Calculated properties

ScZr$_{3}$Sb$_{2}$ (I4mm, #107) by DFT-r2SCAN -> formation energy per atom -0.8 eV/atom
Lu$_{2}$GeTe (R-3m, #166) by r2SCAN+rVV10 -> formation energy per atom -1.3 eV/atom
La$_{4}$O$_{4}$Se$_{3}$ (Amm2, #38) by HSEsol -> formation energy per atom -3.1 eV/atom
Mg$_{3}$HgTe$_{4}$ (P-43m, #215) by r2SCANh -> formation energy per atom -0.9 eV/atom
Cu$_{2}$B$_{2}$Te$_{3}$Se (C2, #5) by DFT-r2SCAN -> formation energy per atom 0.0 eV/atom
AgIn$_{16}$Nb$_{15}$O$_{48}$ (P1, #1) by r2SCAN+rVV10 -> formation energy per atom -2.2 eV/atom
CdIn$_{2}$GeAs$_{4}$ (I-42m, #121) by HSEsol -> formation energy per atom -0.2 eV/atom
MnFeAl (P-3m1), no spin by DFT-r2SCAN -> formation energy per atom 0.2 eV/atom
Sr$_{2}$SeS (R-3m, #166) by DFT-r2SCAN -> formation energy per atom -2.4 eV/atom
CaPdBi (Pnma, #62) by r2SCAN+rVV10 -> formation energy per atom -0.8 eV/atom
GeSi$_{7}$O$_{16}$ (Immm, #71) by DFT-r2SCAN -> formation energy per atom -2.7 eV/atom
TaMo$_{7}$F$_{48}$ (Immm, #71) by HSE06+D3 -> formation energy per atom -2.5 eV/atom